1. α-aluminium oxide [R-3c], Sb replacing Al ($\mathrm{Sb_{Al}}$), charge -1, spin 1/2, about C3 symmetry, nucleus: Al with 6 O at 1.80 to 1.99 Å, 3.94 Å from the atom with the most spin, mean of 3 alike: HSE ²⁷Al quadrupolar coupling constant -5.30 MHz, η$_Q$ 0.62, Voronoi spin population of the atom 0.002 electrons, net p-electron spin within the atom's projector augmented-wave sphere 0.001 electrons
2. aluminum nitride, Si replacing N ($\mathrm{Si_{N}}$), charge +2, spin 3/2, about C3v symmetry, nucleus: Al with 3 N at 1.84 Å and 1 Si at 2.39 Å, 2.39 Å from the atom with the most spin, mean of 3 alike: PBEsol on HSE06 geometries ²⁷Al quadrupolar coupling constant 15.0 MHz, Voronoi spin population of the atom 0.156 electrons